{"formula": "luzonite Ga₀.₇₅Al₀.₂₅As", "sg": "P-43m", "case": "magnesium atom occupying an aluminum lattice site (Mg_Al), an ordered alloy, in the growth that favours it most, with chemical potentials relative to the elements of -1.28 eV for Mg and -1.19 eV for Al", "xc": "r²SCAN with HSE06 band edges", "remark": "not checked against measurements", "formation energy in the -1 charge state with the Fermi level at the valence band maximum [eV]": 1.22, "formation energy with the Fermi level at midgap [eV]": 0.39}
{"formula": "reaction Cu(hfac)(vtms)* → Cu(vtms)* + hfac* on Al-terminated θ-CuAl2(001) precovered with 1.6 hfac per nm²", "case": "1.83 nm² cell, hfac: hexafluoroacetylacetonate, vtms: vinyltrimethylsilane, SiC5H12", "xc": "rev-vdW-DF2", "remark": "this method missed its lab check on clean surfaces' barriers; the layer rearranges into a higher form than its reference, and a lower one may exist; it binds differently on the clean surface", "coverage-induced shift of the transition-state energy from its clean-surface value, both relative to the gas phase [eV]": 1.73}
{"formula": "amorphous In-Ga-Zn-O (In:Ga:Zn = 1:3:2)", "case": "O atom (bonded to 2 Ga and 1 Zn at 1.82 to 2.00 Å), defect-free, quenched sample 8", "xc": "HSE06 on r²SCAN geometries", "remark": "such values missed their lab check; a learned potential made the glass", "oxygen-17 quadrupolar coupling C_Q [MHz]": 5.82}
{"formula": "4H-silicon carbide", "sg": "P6₃mc", "case": "nitrogen–titanium complex (Nᵢ–Ti_Si), 4H polytype, charge -1, on the Si site with 4 C at 1.88 to 1.89 Å and the C site with 4 Si at 1.88 to 1.90 Å", "xc": "r²SCAN", "Bader charge of one C atom 1.5 Å from the defect center [e]": -1.31, "C Bader charge averaged over 2 atoms located 2.3 Å from the center of the defect [e]": -2.55, "Bader charge of one Si atom 2.5 Å from the defect center [e]": 2.83, "partial charge q from Bader analysis of one C atom 2.8 Å away from the defect center, the lower in signed value of 2 types there [e]": -2.73, "Bader charge of one C atom 2.8 Å from the defect center (higher value of the 2 types at that distance) [e]": -2.60, "Si Bader charge averaged over 2 atoms located 2.8 Å from the center of the defect [e]": 2.75}
{"formula": "a-GeSe₂", "case": "reaction Se-Se + HBr → Se-Br + H-Se of one molecule with one Se-Se bond, at one 2.34 Å bond picked as typical, with the attacked Se bonded to 1 Se and 1 Ge, and the leaving Se to 1 Se and 1 Ge at an angle of 102° to the bond", "xc": "PBE0-D3(BJ) on r²SCAN+rVV10 geometries", "remark": "a learned potential made the glass", "computed zone-centre energy gap of the cell prior to the molecule's arrival [eV]": 2.03, "computed supercell band gap at Γ with the unreacted molecule nearby [eV]": 2.18}
{"formula": "YAl₃N₄", "sg": "Cm", "case": "silver atom occupying an aluminum lattice site (Ag_Al), an ordered alloy, on the 2a site with 4 N neighbours at a mean 1.96 Å", "xc": "r²SCAN with HSE06 band edges", "remark": "such peaks were too low in GaN", "emission peak energy for radiative electron capture in charge state -1 [eV]": 1.60}
{"formula": "germanium (Ge)", "sg": "Fd-3m", "case": "N replacing Ge at the coherent twin interface with (111) twin plane, charge 0, with its carrier, as in a heavily doped crystal", "xc": "HSE06 on r²SCAN geometries (VASP)", "remark": "not checked against measurements; the cell has little or no gap", "segregation energy at the site closest to the fault plane (negative = bound) [eV]": -0.019, "ΔE_seg (most favorable site near the fault, negative = segregation favored) [eV]": -0.055}
{"formula": "beta-silicon nitride", "case": "iron interstitial (Feᵢ), neutral, 2 unpaired electrons, 1e20 defects/cm³, averaged over directions", "xc": "PBEsol (partly with r²SCAN force constants) + T-matrix and Boltzmann transport", "remark": "the same calculation in r2SCAN missed its lab check; leaves out scattering by the defect's spin or reorientation; may not be converged in the phonon mesh; this method makes the pure crystal's conductivity far too high; rough, as an atom is too loosely held to be harmonic", "300 K lattice thermal conductivity with phonon MFPs boundary-limited to 20 nm [W/(m·K)]": 18.6, "300 K lattice thermal conductivity with phonon MFPs boundary-limited to 100 nm [W/(m·K)]": 40.0, "300 K lattice thermal conductivity with phonon MFPs boundary-limited to 1000 nm [W/(m·K)]": 72.5}
{"formula": "rutile tin dioxide", "sg": "P4₂/mnm", "case": "lanthanum atom occupying a tin lattice site (La_Sn)", "xc": "DD-RSH-CAM", "La displacement from the ideal lattice site, charge state +1 [Å]": 0.48}
{"formula": "RhCl₃ on NH/Rh(111) at a precoverage of 7.9 NH/nm²", "case": "1.01 nm² cell", "xc": "rev-vdW-DF2", "net adsorbate charge (Bader partitioning of the electron density) [e]": -0.76, "ΔWF on adsorption [eV]": 2.34, "largest harmonic frequency of the adsorbed species [1/cm]": 302}
{"formula": "clean GaN(10-10) surface", "case": "ordered monolayer of the thiol C6H6S (R-SH → RS* + H*, R = phenyl, H* on a surface anion), 3.04 molecules per nm², 1 per cell", "xc": "r²SCAN+rVV10 on rev-vdW-DF2 geometries", "remark": "this kind of calculation missed its lab check; such changes were mostly too negative", "coating-induced work function change Δφ from the vacuum level shift under flat-band conditions [eV]": -0.21}
{"formula": "indium on the phosphorus site near the Al₂O₃/indium-terminated InP(001) interface", "case": "4.7 Å into the InP from interface 2, the lower cation-terminated (001) face of InP against Al2O3, at a site bonded to 4 In", "xc": "HSE06", "remark": "one site in one model; shallow levels aren't counted; includes a wider rearrangement of the stack", "lowest-energy charge state with the Fermi level at the InP valence band edge [e]": 4, "q(EF = E_CBM), InP [e]": -1}